First-principles data

| Formula | Symmetry | Case | Theory | Remark | Result |
|---|---|---|---|---|---|
| amorphous In-Ga-Zn oxide (In:Ga:Zn = 10:1:1) | - | O atom (neighbours Ga at 1.89 Å (which has 4 O), Zn at 2.17 Å (4 O), In at 2.18 Å (5 O), In at 2.32 Å (5 O); 2.42 Å from the defect) at an O vacancy (charge +2; the missing O was bonded to 2 In, 1 Ga and 1 Zn; nearest metals Zn at 1.9 Å, In at 2.3 Å, In at 2.5 Å, Ga at 2.5 Å and Ga at 3.6 Å), 1 eV broadening, energy scale calibrated to ZnO's measured peak | r²SCAN with half a core hole | such values missed their lab check; a learned potential made the glass | O K-edge absorption onset at a cross section of 0.25 Mb 531.47 eV; E_centroid (O K-edge XAS, 528–548 eV) 538.44 eV; 1st peak energy in O K-XANES (of 3 peaks) 534.3 eV; energy position of oxygen K-edge XANES peak 2 of 3 537.4 eV; energy of the 3rd of 3 absorption maxima at the oxygen K edge 540.1 eV |
| β-Si3N4 | P63/m, No. 176 | substitutional C impurity at the N site (C(N)), on the N site with 3 Si neighbours at a mean 1.74 Å, net spin 1 μB at charge 0 and 0 μB at charge -1, in a metastable form at charge 0 | r2SCAN | such energies were too low in their lab check | vertical emission energy for radiative capture of an electron by the defect in charge state 0 2.79 eV; vertical absorption energy for exciting an electron from the defect at charge -1 to the conduction band 4.28 eV; photon energy of vertical emission on hole capture at charge -1, if radiative 0.71 eV; E_opt (vertical), hole photoionization to the valence band from charge 0 2.20 eV |
| free-standing Hf0.5Zr0.5O2 slab (parent phase: monoclinic P21/c, orientation: (-101), cation layers: 8) | - | Hf and Zr in alternate planes, with 1 × (3 O replaced by 2 N) on each face per 35 Å² cell | r²SCAN+rVV10 | not checked against measurements | average bond length of 2-fold coordinated surface O 1.98 Å; ⟨q_Bader⟩ of surface O_2c -1.30 e; average bond length of 3-fold coordinated surface O 2.09 Å; ⟨q_Bader⟩ of surface O_3c -1.30 e |
| methylated amorphous SiO2 (a model of SiOCH), with 2.8 Si-CH3 and 1.4 OH per nm² | - | reaction O-H* + SiMe3(NMe2) → O-SiMe3* + HNMe2 (SiMe3(NMe2) = (dimethylamino)trimethylsilane), 1.45 nm² cell | ωB97M-V//r²SCAN+rVV10 | r2SCAN+rVV10 missed its lab check on barriers; one patch of a glass that a learned potential made; the slab may have a lower form | surface reaction barrier starting from the adsorbed state 0.50 eV; transition-state level, with the zero of energy at the separated reactants -0.32 eV |
| a free-standing (110) film of 7 cation layers cut from zinc blende (F-43m) GaN | - | indexed on a 4.5 × 4.5 × 4.5 Å cell, bare | one-shot HSE06 on r²SCAN+rVV10 orbitals and geometries | not checked against measurements; the k-mesh can miss a band edge | mean electron affinity χ of the two faces, referenced to the bulk conduction band minimum 3.75 eV |
| kotulskite (PdTe) | P63/mmc | r2SCAN structure | LAK | - | ρ₀λ product along a (constant mean free path approximation) 14.2 ×10⁻¹⁶ Ω m²; (ρ₀λ)_c, constant mean free path 7.68 ×10⁻¹⁶ Ω m²; ρ×λ figure of merit (constant mean free path, from the isotropic average of the conductivity tensor) 11.1 ×10⁻¹⁶ Ω m² |
| Si | - | substitutional Ga dopant paired with an interstitial Fe atom (Ga(Si)–Fe(i)), charge 0, spin 3/2, about C3v symmetry, nucleus: Si with 4 Si at 2.35 to 2.39 Å and 1 Fe at 2.79 Å, 2.79 Å from the atom with the most spin, mean of 3 alike | HSE06 | the isotropic part lacks core polarization | ²⁹Si A-tensor principal component of least magnitude -3.36 MHz; median-magnitude eigenvalue of A(²⁹Si) -5.36 MHz; ²⁹Si HF tensor principal value A_ii (largest in magnitude) -6.20 MHz |
| anatase TiO2 with magnesium replacing 1 of the titanium atoms and 1 magnesium interstitial in every 8 formula units | - | lowest arrangement found, stress-free, space group P1 | PBEsol | not checked against measurements | minimum Γ-point optical phonon wavenumber (25-atom cell, without LO/TO splitting) 83 1/cm; highest zone-centre optical phonon frequency in the 25-atom cell without LO-TO splitting 815 1/cm |
| underdense amorphous InGaZnO4 of density 5.53 g/cm³ | - | O atom (bonded to 1 In, 1 Ga and 1 Zn; 3.78 Å from the defect) at interstitial H (charge -1; as a hydroxyl; nearest metals Zn at 2.4 Å, Zn at 2.5 Å, Zn at 2.6 Å, In at 3.3 Å and Ga at 3.4 Å) | r2SCAN | not checked against measurements; a learned potential made the glass; it may ionize in a larger cell; metals trap two of the electrons, and in HSE06 such forms are almost never as stable as charge +1; includes a lasting rearrangement of the glass; without the cell's charged background, about 0.2 eV higher per unit of positive charge; with the core hole its sign may differ | initial-state O 1s binding energy relative to the average for oxygen in the defect-free film -0.67 eV; initial-state O 1s core-level shift (CLS) from the same atom's binding energy in the pristine structure -0.25 eV |
| H-terminated Si(001)-(2×1) stepped surface whose SB step edges are rebonded | - | reaction Cl(g) + H* → HCl(g) (abstraction by a radical) at a surface Si atom that is rebonded to a step, 4.73 nm² cell | r²SCAN+rVV10 | an electron probably moves on adsorption; the surface has already gained unpaired spins | change in the pre-reaction adsorption energy on including ZPE 0.02 eV |
| wurtzite AlN with 25% In on the cation sublattice | - | stress-free, one quasi-random Al36In12N48 cell | HSE06 | the same calculation in r2SCAN+rVV10 missed its lab check | ε_∞ perpendicular to c 4.64; high-frequency dielectric constant parallel to the c axis 4.82 |
| bare RuAl(110) | - | C atom (in C14H17Ru; bonded to H and 2 C, and to 2 Ru of the surface) of reacted Ru(EtCp)2 (split into C14H17Ru (on Al and Ru) and H (on Ru)), coverage 1.00 per nm² | r²SCAN ΔSCF on r²SCAN+rVV10 geometries | its lab check passed, but had no case like this; other products may be lower | C 1s binding energy (referenced to the Fermi level, calibrated to one measured line) 284.63 eV |
| extra O atom at an interstitial site near the amorphous Al2O3/amorphous InGaZnO4 interface | - | 1.5 Å into the amorphous InGaZnO4 from interface 1, bonded to 1 O at charge +2, bonded to 1 Al + 1 Ga at charge -2 | HSE06 | one site in one model; the glass itself may hold the carrier; includes a wider rearrangement of the stack; not converged with the cell's size; this method missed its lab check | (+2/+1) charge transition level above the VBM of amorphous InGaZnO4 0.83 eV; E_C − E_t (+2/+1, a-InGaZnO4) 1.80 eV; (+2/+1) charge transition level above the VBM of amorphous Al2O3 0.42 eV; E_C − E_t (+2/+1, a-Al2O3) 5.01 eV |
| SiC | F-43m | in tension along [111], other stresses relaxed | HSE06 on r²SCAN geometries | the same calculation in r2SCAN missed its lab check | ideal tensile strength (ITS) estimate at the critical strain from r2SCAN 51.3 GPa |
| amorphous Ta30Al45C25 | - | melt-quenched, atoms at rest | LDA + Kubo-Greenwood on PBEsol geometries | the same calculation in r2SCAN missed its lab check on glasses; some light atoms bonded to each other; a learned potential made the glass | residual resistivity 178 μΩ-cm |
| HfO2 | Pca21, No. 29 | substitutional W impurity at the Hf site (W(Hf)), in its lowest form at each charge | DD-r²SCAN | the supercell may bias an open shell's anisotropy; not checked against measurements | ∂E^f/∂ε_biax, (001) plane, tensile ε > 0, q = +1, E_F = VBM 90 meV/%; strain derivative of the defect formation energy under uniaxial tension along [100], charge state +1, Fermi level at the VBM 5 meV/% |
| rs-Al0.67Sc0.33N doped with 2.08 cation% Be and 2.08 anion% O | - | stress-free, one quasi-random Al31Sc16BeN47O cell | r²SCAN+rVV10 | this method missed its lab check | total energy relative to the wurtzite structure 107.9 meV per formula unit |
| conversion of the ring species cyclo[CH(CH3)CH2CH2CH2CH2]* to cyclo[C(CH3)CH2CH2CH2CH2]* with release of H* onto Pt(111) | - | - | r²SCAN+rVV10//rev-vdW-DF2 | not checked against measurements | reaction energy with each species adsorbed separately -0.23 eV |
| cubic zinc-blende Al0.67Sc0.33N with 2.08% of the cations substituted by Y | - | stress-free, one quasi-random Al31Sc16YN48 cell | PBEsol | not checked against measurements | total energy relative to the wurtzite structure 107.9 meV per formula unit |
| two-atom system of uncharged Ti and Zr in free space | - | lowest electronic state found | scalar-relativistic r²SCAN | - | HOMO eigenvalue at an interatomic distance of 0.25 Å -4.26 eV; HOMO eigenvalue at an interatomic distance of 0.3 Å -4.69 eV; HOMO eigenvalue at an interatomic distance of 0.35 Å -4.99 eV; HOMO eigenvalue at an interatomic distance of 0.4 Å -4.66 eV; HOMO eigenvalue at an interatomic distance of 0.45 Å -4.83 eV; HOMO eigenvalue at an interatomic distance of 0.5 Å -4.83 eV |
| a-In–Ga–Zn–O with cation ratio In:Ga:Zn = 1:1:4 | - | O atom (bonded to 1 Ga and 3 Zn; 3.01 Å from the defect) at an O vacancy holding one H (charge +1; as H on metal; the missing O was bonded to 4 Zn; nearest metals Zn at 2.1 Å, Zn at 2.3 Å, Zn at 2.4 Å, Zn at 2.6 Å and Zn at 3.3 Å) | HSE06 on r²SCAN geometries | such values missed their lab check; a learned potential made the glass; includes a lasting rearrangement of the glass | ¹⁷O quadrupolar coupling constant C_Q -0.98 MHz |
| gas-phase dissociative ionization e⁻ + TiCp(OH)3 → TiCp(OH)2 + OH⁺ + 2 e⁻ | - | - | PBE0-D3(BJ)//ωB97X-D3(BJ) | not checked against measurements | 0 K thermochemical threshold energy 16.81 eV |
| CH2NH2* dissociation to CHNH2* + H* on the (110) face of the γ phase of TiAl, Al-terminated | - | - | r²SCAN+rVV10//rev-vdW-DF2 | not checked against measurements; the slab's lower magnetic state isn't used | reaction energy with each species adsorbed separately -0.18 eV |
| an N vacancy near the interface of Al2O3 on Al0.25Ga0.75N(0001) | - | 1.5 Å into the Al0.25Ga0.75N from interface 1, the Ga face, (0001), of Al0.25Ga0.75N against Al2O3, total charge +2, reaction: H in the N vacancy → the vacancy + H on a nearby anion | HSE06 | one path at one site in one model; not checked against measurements | E_a,fwd 1.80 eV |
| gas-phase reaction HfCl3(NEt2) → HfHCl3 + EtN=CHMe | - | - | CCSD(T)//PBE0-D3(BJ) | not checked against measurements; the saddle lies below the separated products | one-step activation enthalpy at 298 K 174.4 kJ/mol |
| a-In–Ga–Zn–O with cation ratio In:Ga:Zn = 2:1:1 | - | O atom (bonded to 1 In, 1 Ga and 1 Zn at 1.86 to 2.10 Å), defect-free, quenched sample 3 | HSE06 on r²SCAN geometries | such values missed their lab check; a learned potential made the glass | ¹⁷O quadrupolar coupling constant C_Q 5.32 MHz |
| a-InGaZnO (In:Ga:Zn = 3:1:1) with one O atom replaced by F | - | charge +1, as a fluoride ion, with F bonded to In at 2.18 Å, In at 2.26 Å, Zn at 2.36 Å, In at 2.63 Å | r2SCAN | a learned potential made the glass | wavenumber of the highest harmonic normal mode of the defect in a frozen host 357 1/cm; net charge on that F (Bader partitioning) -0.80 e |
| gaseous MoO2Cl2⁻ | - | doublet, anion of: dichlorodioxomolybdenum | ωB97X-D3(BJ) | - | Hirshfeld atomic charge of Mo 0.64 e; net charge on each O atom from Hirshfeld population analysis -0.46 e; net charge on each Cl atom from Hirshfeld population analysis -0.37 e; Hirshfeld spin density on Mo 0.79; Hirshfeld spin population on each O atom 0.03; Hirshfeld spin population on each Cl atom 0.07 |
| alpha-Al2O3 | - | substitutional Ce impurity at the Al site (Ce(Al)), charge +1, no free-carrier scattering, 1e20 defects/cm³, averaged over directions | PBEsol (partly with r²SCAN force constants) + T-matrix and Boltzmann transport | the same calculation in r2SCAN missed its lab check on dopants that give free carriers; the defect's scattering is probably a little low; may not be converged in the phonon mesh | lattice thermal conductivity reduction at 300 K 34 %; defect-induced thermal resistivity at 300 K 14 m K/kW |
| Co(CO)2 adsorbed on the Si-terminated CoSi2(111) surface precovered with 16.1 Si atoms/nm² | - | 1.12 nm² cell | rev-vdW-DF2 | - | smallest bond length between Co of the adsorbate and Si of the surface 2.26 Å; r(Co–C) within the adsorbate 1.76 Å; r(C–O) within the adsorbate 1.16 Å |
| InSb | F-43m, No. 216 | Si on Sb's site at the intrinsic stacking fault on (111), charge -1, relative to its site in the bulk on the polar fault's lower-energy side | r²SCAN (VASP) | not checked against measurements; uncertain by about 0.005 eV from the potential step across the fault | site energy at 0.5 Å from the fault center toward the anion face (hexagonal stacking) 0.041 eV; E_seg (hexagonal stacking, 3.3 Å from the fault midplane toward the cation face) 0.028 eV; relative energy of the site in a cubic-stacked layer 4.3 Å from the fault centre towards the anion-terminated face 0.013 eV; segregation energy in a cubic-stacked layer 7.1 Å from the fault centre towards the cation face 0.006 eV |
| a-In–Ga–Zn–O with cation ratio In:Ga:Zn = 5:1:3 | - | O atom (bonded to 1 In, 1 Ga and 2 Zn; 3.18 Å from the defect) at an O vacancy (charge 0; the missing O was bonded to 2 In and 2 Zn; nearest metals In at 1.4 Å, Zn at 1.8 Å, Zn at 2.6 Å, In at 2.6 Å and Zn at 3.1 Å) | LAK on r²SCAN geometries | such values missed their lab check; a learned potential made the glass | ¹⁷O quadrupolar coupling constant C_Q 2.45 MHz |